Simulation summary

- Si (001) (2×1 phase, H-capped elsewhere), gain peak (mostly the Si-H stretch of SiH bonded to three Si) in the infrared difference spectrum (after less before, reacting groups only, field normal to the surface, 20 cm-1 line width) of the step BH3(g) → BH2* + H* (at neighbouring atoms of two dimers in one row (bare Si and bare Si)), A_cell = 2.4 nm²: r2SCAN+rVV10 (remark: not checked against measurements; the product may have lower forms) gain in integrated IR intensity per cell, taken as that of one line of matching height 11 km/mol
- solid Fe(C11H19Si)2 (C11H19Si has SMILES CC1(C)C=C[C-]([Si](C)(C)C)C=C1), molecular crystal, space group P21/c, 8 formula units per primitive cell: r2SCAN-D4//rev-vdW-DF2 (remark: the same calculation in rev-vdW-DF2 missed its lab check on differences between like compounds) static sublimation energy without vibrational contributions 109.0 kJ mol⁻¹, enthalpy of sublimation at 298 K, estimated as the static sublimation energy minus 2RT 104.0 kJ mol⁻¹, D4 contribution to ΔE_sub (static) 84.9 kJ mol⁻¹
- tetragonal ZrSiO4 in I4_1/amd, P-for-Si substitution adjacent to a Si-site vacancy, charge -3, atom: O with 1 P at 1.55 Å and 2 Zr at 2.20 to 2.39 Å, 1.5 Å from the defect: HSE06 ΔSCF on r2SCAN geometries (remark: such values missed their lab check) ΔBE(O 1s) vs. defect-free bulk 0.40 eV
- the reaction Ir(hfac)(CO)2* + O* → Ir(CF3C(O)CC(CF3)O)(CO)2* + OH* on Ir(211) precovered with 5.5 O per nm², 1.82 nm² cell, hfac: hexafluoroacetylacetonate: harmonic transition-state theory on rev-vdW-DF2 (remark: this method missed its lab check on clean surfaces' barriers; the layer rearranges into a higher form than its reference, and a lower one may exist; the search may have missed a lower arrangement of the layer; may be too fast, as any rise to the separated fragments isn't counted) base-10 logarithm of the per-site forward rate constant in s⁻¹ at 200 °C and unit coverages 4.8, base-10 logarithm of the per-site forward rate constant in s⁻¹ at 300 °C and unit coverages 6.3, base-10 logarithm of the per-site forward rate constant in s⁻¹ at 400 °C and unit coverages 7.3
- amorphous InZnO_x (In/Zn = 2/1), O atom (bonded to 1 In and 3 Zn; 2.77 Å from the defect) at interstitial H (charge +1; as a hydroxyl; nearest metals In at 2.6 Å, In at 2.6 Å, In at 2.7 Å, Zn at 2.8 Å and Zn at 2.9 Å): HSE06 on r2SCAN geometries (remark: such values missed their lab check; a learned potential made the glass) ¹⁷O QCC (C_Q) 2.39 MHz
- the reaction Mo(N(CH3)2)4* → Mo(N(CH3)2)3* + N(CH3)2* on Mo(110) precovered with 11.4 Si per nm², 1.75 nm² cell: r2SCAN+rVV10//rev-vdW-DF2 (remark: the same calculation in rev-vdW-DF2 missed its lab check on clean surfaces' barriers; the surface itself rearranges; DFT didn't follow the whole path) energy of the activated complex relative to the reactant in the gas phase -1.46 eV
- extra Mo atom in amorphous SiOₓ with x = 1.75, energetically preferred site of each cell, arithmetic mean over cells: HSE06 on r2SCAN geometries (remark: not checked against measurements; the glass is a bond-switching model; inside a band) (3+/2+) triple donor level above the valence band -0.75 eV
- 2H-AlN, Ca-for-Al substitution adjacent to a Ti-for-Al substitution, charge -1, spin 1/2, about Cs symmetry, nucleus: Al with 4 N at 1.84 to 1.90 Å, 3.16 Å from the atom with the most spin, mean of 2 alike: r2SCAN on HSE06 geometries ²⁷Al quadrupolar coupling constant -2.93 MHz, spin density integrated over the atom's Voronoi cell 0.002 electrons
- V on Si's site with added H near the interface of nitrided SiO2 on the polar faces of 4H-SiC, 3.1 Å into 4H-SiC from interface 1, Si face (0001) of 4H-SiC against nitrided SiO2: HSE06 (remark: one site in one model; this method missed its lab check) A_iso(51V) of the atom with the highest spin population, q = -2 -124.7 MHz
- m-HfO2, C-for-O substitution adjacent to an In-for-Hf substitution, charge 0, spin 1/2, on the O site with 3 Hf at a mean 2.08 Å, about C1 symmetry, nucleus: O with 2 Hf at 1.98 to 2.05 Å and 1 In at 2.16 Å, 2.78 Å from the atom with the most spin: HSE06 oxygen-17 hyperfine interaction tensor eigenvalue closest to zero -9.88 MHz, ¹⁷O HFC principal value Aii (second largest in magnitude) -10.7 MHz, ¹⁷O A-tensor eigenvalue of largest magnitude -18.6 MHz, core spin-polarisation contribution to A_iso(¹⁷O) 1.66 MHz
- breaking of the germanium-germanium bond in Ge(GeH3)(OH)2-GeH3 (a molecular model of germanium) by the HF2⁻ ion in water, 1 M etchant, 4 more waters treated explicitly, associative channel: ωB97M-V/C-PCM//B3LYP-D4 (remark: this method missed its lab check; ωB97M-V's barriers for Ge and SiGe are far above those from measured etch rates) largest free energy barrier at 25 °C measured from the reactants or any preceding minimum 111.9 kJ mol⁻¹, log10(k_Eyring/s⁻¹) per bond at 25 °C with 1 mol/L etchant -6.8
- amorphous ZrF4, reaction Zr(C2H5)* + F* + C2H6(g) → Zr(C2H5)2* + HF(g) at a top Zr atom (originally bonded to 6 F), 1.39 nm² cell: RPBE//r2SCAN+rVV10 (remark: not checked against measurements; one site of one small amorphous model) ΔE_rxn for the ligand-uptake step 2.66 eV
- the reaction Ni(Me-amd)2* → Ni(CH3NC(CH3)NCH2)(Me-amd)* + H* on Al/Ni-terminated NiAl(110) precovered with 7.3 CH3 per nm², 1.64 nm² cell, Me-amd: N,N'-dimethylacetamidinate: rev-vdW-DF2 (remark: this method missed its lab check on clean surfaces' barriers; the barrier may be far too high, as the path may not begin at the reactant's lowest pose; the surface itself rearranges; the layer rearranges into a higher form than its reference, and a lower one may exist) energy of the activated complex relative to the reactant in the gas phase 0.39 eV
- HfO2/SiO2 bilayer on (110) silicon, O atom (bonded to 4 Hf at 2.15 to 2.27 Å; 2.5 Å from the defect's centre; 1.3 Å into the amorphous HfO2 from the SiO2/HfO2 interface nearest the channel's upper face) at an O vacancy (charge 0; 1.0 Å into the amorphous SiO2 from the SiO2/HfO2 interface nearest the channel's upper face) in a stack: HSE06 ΔSCF (remark: atoms' shifts narrowly missed their lab check; one small model of the interface; includes this model's interface dipole) O 1s XPS peak shift on the binding-energy scale, measured from the mean position inside the defect-free amorphous SiO2 covering the top of the channel -1.10 eV
- wet-etch step in which aqueous NH2O⁻ cleaves the SiC or SiCO model cluster Si(OH)F2-CH2SiH3 at the Si-C bond, 1 M etchant, 3 more waters treated explicitly, associative channel: ωB97M-V/SMD//B3LYP-D4 (remark: this method missed its lab check) relative electronic energy of the pre-reactive complex (separated reactants set to zero) -98.3 kJ mol⁻¹, electronic energy of the first transition state relative to the separated reactants (2 Si-O bonds form and H transfer) -11.9 kJ/mol, electronic energy of INT (adduct) relative to infinitely separated reactants -73.0 kJ mol⁻¹, relative electronic energy of transition state 2 (Si-C scission and H transfer, separated reactants as zero) 9.9 kJ mol⁻¹, electronic energy ΔE of the product complex referenced to the free reactants -190.4 kJ mol⁻¹
- hexagonal Ru in P6_3/mmc, cleavage fracture on a (0001) plane decorated with Fe_Ru substitutional defects, 3.95 Fe atoms/nm² (1 per 4 primitive surface cells), charge-neutral supercell, cleaved between atomic layers 2.13 Å apart: RPBE on rescaled r2SCAN geometries (remark: the same calculation in r2SCAN missed its lab check) relaxed ΔW_sep per Fe atom (bulk-to-surface E_seg, negative if embrittling) -0.30 eV, relative change in relaxed cleavage energy compared with the pristine crystal -3.8 %
- siloxane-bridged α-quartz SiO2(0001) with 7.0 HCl/nm² adsorbed on the bare surface, removal of one surface atom as SiCl4(g), A = 1.44 nm² per surface cell: HSE06//r2SCAN+rVV10 (remark: not checked against measurements; a rebuilt layer, which a real surface needn't reach; an upper bound) minimum removal energy over the sites sampled, any ligands coming from the surface 1.99 eV
- the reaction Rh(acac)(cod)* → Rh(cod)* + acac* on Rh(111) precovered with 15.9 Zn per nm², 1.57 nm² cell, acac: acetylacetonate, cod: 1,5-cyclooctadiene: RPBE//rev-vdW-DF2 (remark: the reactant is unbound in this method, so this means little) intrinsic activation energy of the surface step, from the adsorbed reactant 1.10 eV
- clean Ge(001)-2×1, gain peak (mostly the scissor of PH2 bonded to Ge) in the infrared difference spectrum (after less before, reacting groups only, field normal to the surface, 20 cm-1 line width) of the step PH3(g) → PH2* + H* (at the two atoms of one dimer (bare Ge and bare Ge)), 2.6 nm² cell: r2SCAN+rVV10 (remark: not checked against measurements; the product may have lower forms) gain in integrated IR intensity per cell, taken as that of one line of matching height 1.7 km/mol
- wurtzite ZnO, Ag-for-Zn substitution adjacent to an O-site vacancy, charge +2, spin 1/2, about Cs symmetry, nucleus: Zn with 4 O at 1.96 to 2.01 Å, 3.28 Å from the atom with the most spin, mean of 2 alike: PBEsol on HSE06 geometries (remark: the isotropic part lacks core polarization) ⁶⁷Zn Fermi contact parameter a -3.65 MHz, axial hyperfine parameter b(⁶⁷Zn) (where A∥ = a + 2b) -0.84 MHz
- C in Fd-3m, interstitial He at the 90° Shockley partial, Burgers vector 1/6⟨112⟩, line along ⟨110⟩, glide plane (111), core structure: glide set, with the double-period reconstruction, one defect per 10.1 Å of line: HSE06 on r2SCAN geometries (remark: the same calculation in r2SCAN missed its lab check in Si) binding energy to the dislocation (positive = attractive) at a Fermi level 0.01 eV above the VBM 2.72 eV, binding energy to the dislocation (positive = attractive) at a Fermi level 4.81 eV above the VBM 2.72 eV
- added boron atom in amorphous Ti60Ni40, mean of per-cell values, not corrected for tunneling: PBEsol + harmonic transition-state theory on rescaled r2SCAN geometries and vibrations (remark: not checked against measurements; a site's energy may be too low, if the glass itself settled; a most stable site has a host atom moved to another place, and a lower one may have been missed; the chain of hops may not join up in DFT; a learned potential made the glass; may be off by several orders of magnitude) log₁₀ D (D in m²/s) at 25 °C -36.3, log₁₀ D (D in m²/s) at 100 °C -30.3, log₁₀ D (D in m²/s) at 400 °C -19.7
- the aqueous conversion of [Bi(SO4)2(H2O)6]⁻ (distorted dodecahedral, singlet, ligand bound by 2 sulfuryl O) to [Bi(SO4)2(H2O)5]⁻ (square antiprismatic, singlet, ligand bound by 3 sulfuryl O), balanced by liquid water; ligand, in any protonation state: sulfate: LC-ωPBE-D3(BJ)/SMD//B3LYP-D4 with no outer waters (remark: not checked against measurements) standard ΔG at 25 °C 3.3 kJ mol⁻¹
- rock salt ZnO with Li on 4.17% of the cation sites and Sc on 4.17% of the cation sites, stress-free, one quasi-random Zn44Li2Sc2O48 cell: LDA (remark: not checked against measurements) cell parameter a 4.216 Å
- AlI on θ-CuAl2(101), Al/Cu termination: rev-vdW-DF2 change in zero-point energy upon adsorption 0.03 eV, net charge of the adsorbed species by Bader analysis 0.17 e, adsorption-induced work function shift Δφ for a surface area of 1.41 nm² per adsorbate 0.35 eV, highest unscaled harmonic adsorbate frequency ω_max 341 cm-1
- substitutional Si on the Zr site in amorphous Ru50Zr50, avg. over sites: r²SCAN (remark: this method missed its lab check; a learned potential made the glass; only 1 site gave a value; sites were chosen for an easy hop of the host's atom) Ea(vacancy hop) − Ea(Zr self-hop), from barrier difference minus vacancy binding -0.09 eV
- one Nb atom on free-standing monolayer 1T-TiS2 with two S vacancies, one in each face and as close as they can be: rev-vdW-DF2 on r2SCAN+rVV10 geometries (remark: the same calculation in r2SCAN+rVV10 missed its lab check; includes a lasting relaxation of the sheet; the empty opening is metastable) binding energy at the most stable site, relative to the free atom (positive = bound) 6.55 eV, saddle-point energy for permeation relative to the free atom -5.53 eV, energy at the most stable site relative to an adatom on the pristine sheet -0.20 eV, ETS for penetration vs. adatom on the pristine sheet 0.81 eV
- zinc-blende InAs in F-43m, C on In's site, charge +1: HSE06 (partly with r2SCAN force constants) + T-matrix (remark: not checked against measurements; the defect's scattering is probably a little low; a charged defect's resonance can depend on the cell's size; from a small supercell, whose images affect the defect strongly) lowest frequency of resonant phonon scattering, identified from phase shifts, sharp or broad 2.7 THz
- reaction SiH3Cl* → SiH3* + Cl* on Si-terminated IrSi(011) (axes b < a < c) precovered with 4.4 PF3 per nm², lateral cell area: 1.57 nm²: rev-vdW-DF2 (remark: this method missed its lab check on clean surfaces' barriers; only an estimate, as no saddle converged) intrinsic activation energy of the surface step, from the adsorbed reactant 0.50 eV, energy of the activated complex relative to the reactant in the gas phase 0.22 eV
- the first transition state in the aqueous cleavage of the Si-N bond of Si(NHSiH3)(OH)2-NHSiH3 (a cluster model of silicon nitride) by HF2⁻ with NH4⁺, 3 further explicit waters, etchant at 1 mol/L, its parts already together, associative path; at this point: Si-F forms: ωB97M-V/SMD//B3LYP-D4 Si-N WBO (bond to leaving group) 0.75, charge of the central Si in Knizia's intrinsic atomic orbital scheme 1.82 e, intrinsic atomic orbital (IAO) charge of the departing nitrogen -1.19 e, Wiberg index for the partially formed Si-F bond 0.17
- gas-phase reaction Mo(CO)5 + Si(OH)(NH2)3 → MoH(OSi(NH2)3)(CO)5, second reactant: a molecular model of a silanol on nitride; surface modeled: silicon nitride: PW6B95-D3(BJ)//ωB97X-D3(BJ) (remark: not checked against measurements; the path may end in a higher isomer of the product) enthalpy of reaction at 298 K 7.1 kJ mol⁻¹
- w-ZnO:Cd with Cd at 8.33% of cation sites, (0001) film, +3% biaxial strain, one Zn44Cd4O48 SQS: PBEsol (remark: not checked against measurements; the gap is narrow, which makes responses unsure) electromechanical coupling coefficient k_t² 16.3 %